Calculated properties

Measurements on unstrained SnO2 (P42/mnm) find a static permittivity of 9 (ceramic).
Task: estimate the DFT (PBEsol) result for anatase-type SnO2 (space group I41/amd, #141) (uniaxially strained by -2% along [110]).
Answer: static dielectric constant 9.5